Calculated properties

Formula & Symmetry & Case & Theory & Site-averaged isomer shift δ$_{IS}$ (rel. to InSb) [mm/s] \\
\hline
FeNi$_{12}$Sb$_3$ & P4/mmm & 121Sb nuclear gamma resonance (NGR) spectrum & DFT-r2SCAN & 3.05 \\
CaSb$_5$Y$_4$ & Immm & 121Sb nuclear gamma resonance (NGR) spectrum & r2SCAN+rVV10 & 1.19 \\